Cu3Sc2(SeO3)6 (space group P21/c) was studied in HSE06 hybrid DFT, where its theoretical E_gap equals 3.40 eV. monoclinic HgSrRbBr5 (space group C2/c) was studied in r²SCAN+rVV10, where its theoretical E_gap equals 2.89 eV. Within HSE06 hybrid DFT, K3ZrS3 (space group C2/m) is found to have a theoretical E_gap of 0.93 eV. monoclinic NpNa5Se6 (space group C2/m) was studied in HSE06 hybrid DFT, where its theoretical E_gap equals 0.00 eV. orthorhombic HfScMgS4 (space group Imma) was studied in HSE06 hybrid DFT, where its theoretical E_gap equals 0.00 eV. Within HSE06 hybrid DFT, BaAu6Si (space group R-3m) is found to have a theoretical E_gap of 0.00 eV. Within HSE06 hybrid DFT, triclinic (C4H6O6)(C4H4N2) (space group P1) is found to have a theoretical E_gap of 4.37 eV. Within r2SCAN meta-GGA, orthorhombic Pt2Sb (space group Cmc21) is found to have a theoretical E_gap of 0.00 eV. C12H12F3NO3S (space group P1) was studied in r²SCAN+rVV10, where its theoretical E_gap equals 4.22 eV. Within r2SCAN meta-GGA, orthorhombic Al2PdY (space group Cmcm) is found to have a theoretical E_gap of 0.00 eV. double perovskite OsMgSr2O6 was studied in HSE06 hybrid DFT, where its theoretical E_gap equals 0.15 eV. monoclinic Na2HPO4 (space group P21) was studied in HSE06 hybrid DFT, where its theoretical E_gap equals 6.76 eV.